{"compound": "Al2CuMg", "system": "(001) slab, ≈11 Å thick, Al → Tl substitution at the outermost Al sites", "method": "LDA", "work function Φ [eV]": 4.35}
{"compound": "VInO3", "space_group": "Pnma, #62", "system": "(001) face, thickness t = 7.8 Å", "method": "PBEsol", "work function Φ [eV]": 4.00}
{"compound": "CdMn3Te4", "space_group": "P-3m1", "system": "(10-10) surface, 3.7 Å film", "method": "r²SCAN", "remark": "not the ground state", "work function Φ [eV]": 4.68}
{"compound": "InS", "system": "Ge substituting for In in a sheet, 5.56% Ge", "method": "LDA", "remark": "doubtful", "work function Φ [eV]": 4.79}
{"compound": "orthorhombic CuTe", "system": "nanosheet, 2-layer slab", "method": "r2SCAN+D4", "work function Φ [eV]": 4.68}
{"compound": "FeMnV2", "space_group": "P4/mmm, #123", "system": "(110) face, thickness t = 6.0 Å", "method": "LDA", "remark": "doubtful", "work function Φ [eV]": 4.68}
{"compound": "fluorite-type CoSi2", "system": "(111) face, thickness t = 9.2 Å", "method": "PBEsol", "work function Φ [eV]": 5.22, "measured": "CoSi2 (Fm-3m): work function 4.55 eV (polycrystal)"}
{"compound": "CsCl-type AlCo", "system": "(110) face, thickness t = 9.9 Å", "method": "PBE", "work function Φ [eV]": 4.86}